Computed values

Si, indium–zinc defect pair (InSi–ZnSi), charge 0, spin 1/2, about Cs symmetry, nucleus: Si with 4 Si at 2.35 to 2.36 Å, 3.79 Å from the atom with the most spin, mean of 2 alike by PBEsol on HSE06 geometries (remark: the cell is far too small for this state) => local spin population from Voronoi analysis 0.017 electrons